DFT results

Task: estimate the DFT-r2SCAN result for diffusion of the Ru self-interstitial along the Σ3 (112)[1-10] symmetric tilt grain boundary in CsCl-type RuAl (remark: not checked against measurements; the defect's lowest form includes an antisite, and might come apart).
Answer: E_m along [1-10] 0.51 eV, E_m along [11-1] 1.14 eV, lowest activation energy for migration along the boundary minus that in the bulk 0.43 eV and migration barrier in the easiest direction minus the bulk's, plus the segregation energy -0.46 eV

Q: What does HSE06 on r²SCAN geometries give for a Ga atom (bonded to 4 O; 3.21 Å from the defect) at an O vacancy holding two H (charge 0; as two H on metals; the missing O was bonded to 1 Ga and 3 Zn; nearest metals Zn at 2.0 Å, Ga at 2.2 Å, Zn at 2.3 Å, Zn at 2.3 Å and Ga at 3.3 Å) in amorphous Ga-Zn-O with Ga:Zn = 1:2 (remark: such values missed their lab check; a learned potential made the glass)?
A: The ⁷¹Ga C_Q is -3.2 MHz.

Task: estimate the DFT-HSE06 result for the Pt_Si-Li_i associate in c-silicon (charge -1, spin 1, about Cs symmetry, nucleus: Pt with 4 Si at 2.32 to 2.35 Å and 1 Li at 2.45 Å, part of the defect and with the most spin) (remark: the ground state is unsure; sensitive to the k-mesh).
Answer: net spin within the atom's Voronoi cell 0.501 electrons, PAW-sphere s spin population of the atom 0.003 electrons, PAW-sphere p spin population of the atom 0.048 electrons and d contribution to the site's PAW-sphere spin magnetisation 0.194 electrons

Task: estimate the r²SCAN+rVV10 result for the reaction Si2H6(g) → SiH3* + SiH3* (dissociative adsorption; SiH3 goes to the Ga atom and SiH3 to the As atom) at the two atoms of one dimer (bare Ga and bare As) on c(4×4)α reconstruction of clean GaAs(001) (dimer located midway along its block, lateral cell area 1.28 nm²).
Answer: zero-point energy correction to the activation energy from the adsorbed state -0.01 eV, zero-point energy correction to the transition-state energy relative to the separated reactants 0.02 eV, ZPE correction to the adsorption energy of the unreacted adsorbed state 0.03 eV and change in zero-point energy from the separated reactants to the product 0.02 eV